When Si1 Sn1 [#194] is calculated with PET-MAD-S 1.6 (machine-learned potential), the relative total energy (P-3m1 phase taken as zero) is 288.8 meV/atom.

We ran DFT-PBE on Li1 S2 Sb1 [#123] (remark: doubtful: it includes the strain energy of another functional's geometry) and found that its relative total energy (P-3m1 phase taken as zero) is -8.75 meV/atom.

When Cd2SeTe [R3m] is calculated with DFT-PBE, the relative total energy (P-3m1 phase taken as zero) is -106.8 meV/atom.